Computed values

one excess Co atom in hydrogenated a-SiCN at 39 at.% H, charge state q = +3, electron chemical potential at midgap, average over the cells' most stable sites by r2SCAN+rVV10 on r2SCAN geometries (remark: not checked against measurements; the glass is a bond-switching model; charge or spin leaves the guest in some cells; the glass settled further in some cells) -> solution energy referenced to bulk Co 7.28 eV, solution energy with a gas-phase Co atom as reference 2.38 eV
thermal CoSi2 ALD on Si-terminated CoSi2(111) with CoCl2(tmeda) as the cobalt precursor and SiH3Cl as the subsequent co-reactant, doses: 10 Pa for 2 s then 100 Pa for 10 s, with 5 s purges, tmeda: tetramethylethylenediamine by a mean-field microkinetic model on optB88-vdW//rev-vdW-DF2 (worse than guessing on published processes) (remark: this model missed its lab check; growth from the precursor alone may be false; the precursor already loosens a ligand as it lands; the model has no sink for the precursor's carbon, so any that stays limits growth; some by-products' volatility is assumed; saturation is unsure, as dense layers rebuild the surface; a dose's limit may be the assumed depth at some temperatures) -> minimum temperature of the ALD window, scanned from 50 to 400 °C 175 °C